Formula & Symmetry & Theory & Remark & Result & measured \\
\hline
cubic MgRhSb & #216 & r2SCAN+rVV10 & - & elastic shear modulus 38 GPa; E-modulus 102 GPa & - \\
orthorhombic ReSbSiO8 & #20 & r2SCAN+rVV10 & - & total magnetic moment per atom 0.00 Bohr magnetons per atom & - \\
ZrW3Zn & P4/nmm & r2SCAN & - & bulk modulus B0 186 GPa & - \\
(1 0 0)-oriented orthorhombic perovskite SrTcO3 surface & #62 & r2SCAN & - & E_surf 1.56 J m-2 & - \\
monoclinic CsSc16Te20 & #10 & r2SCAN+rVV10 & - & average volume per atom 29.3 Å³ per atom & - \\
monoclinic MnFeSi2Te2 & #12 & r2SCAN & - & E_f -0.10 eV atom⁻¹ & - \\
AgMg2InO4 & P-3m1 & DD-RSH-CAM with spin-orbit coupling & - & calculated smallest vertical gap relative to the band gap Eg, both from DD-RSH-CAM 1.01 eV & - \\
CsBa2AgHg2Te2Se2F2 & Cm & G₀W₀@r2SCAN (with r2SCAN's spin-orbit coupling added) & - & calculated smallest direct gap from G0W0 with spin-orbit coupling 2.28 eV; calculated energy of the minimum direct gap above Eg in G₀W₀ with SO coupling 0.02 eV & - \\
orthorhombic ErRh3Si2 & #74 & r2SCAN & - & elastic shear modulus 103 GPa; E-modulus 262 GPa & - \\
Cd3GaS4Cl & I-4 & r2SCAN+rVV10 & - & D_calc 4.27 g cm⁻³; formation energy ΔEcp relative to the most competing phases 44 meV per atom; cohesion energy 3.15 eV atom⁻¹ & - \\
(1 1 0)-oriented tetragonal LiAgCu2I4 surface & #121 & r2SCAN & - & E_surf 0.13 J m-2 & - \\
monoclinic Mo2Te3 & #12 & rev-vdW-DF2 & - & E_f -0.09 eV atom⁻¹ & - \\
(0001)-oriented trigonal Sc4N3H3 surface & #164 & r2SCAN & - & ionization energy 5.62 eV & - \\
tetragonal lead molybdate & #141 & r2SCAN & - & E_f -1.93 eV atom⁻¹ & PbMoO4 (wulfenite, I41/a): formation enthalpy = -1051.9 kJ/mol (298.15 K) \\
tetragonal PdB2O4 & #122 & r2SCAN+rVV10 & - & total magnetic moment per atom 0.00 Bohr magnetons per atom & - \\
(1 0 5)-oriented tetragonal ThGeO surface & #141 & r2SCAN & on (105), with the saddle 0.28 eV below the gas & Ea(NH3(g) dissociative adsorption, r2SCAN) 0.00 eV & - \\
GdSc15O24 & P1 & r2SCAN & - & bulk modulus B0 165 GPa & - \\
tetragonal Ba2CaZrH2O4 & #123 & r2SCAN & - & total magnetic moment per atom 0.00 Bohr magnetons per atom & - \\
cubic ScRhSe & #216 & r2SCAN with spin-orbit coupling & - & r2SCAN+SOC band gap 0.00 eV & - \\
trigonal SrZr2ON2 & #164 & r2SCAN & - & total magnetic moment per atom 0.00 Bohr magnetons per atom & - \\
CeIn7(BO3)8 & R-3 & r2SCAN & - & average volume per atom 10.9 Å³ per atom & - \\
monoclinic Y3AlO6 & #14 & G₀W₀@r2SCAN & - & bandgap calculated with G0W0 7.32 eV & - \\
monoclinic scandium arsenate & #14 & r2SCAN+rVV10 & - & elastic shear modulus 122 GPa; E-modulus 306 GPa & - \\
cubic LaCo4P12 & #204 & r2SCAN & - & elastic shear modulus 106 GPa; E-modulus 258 GPa & - \\